Simulation summary

According to DFT (r2SCAN), InAuCu₃ in #74 has a V_zz at the Au nucleus of -7.82 ×10²¹ V/m², a (V_xx − V_yy)/V_zz at the Au site of 0.43, a magnitude of e²qQ/h at the Au site of 103 MHz and a frequency of the uppermost Au NQR line of 53.3 MHz.